{"compound": "Pb2ZrTiO6", "space_group": "P4/mmm", "system": "at 2.5 GPa", "method": "MACE-MPA-0 (machine-learned potential)", "volume [Å³ per atom]": 13.5}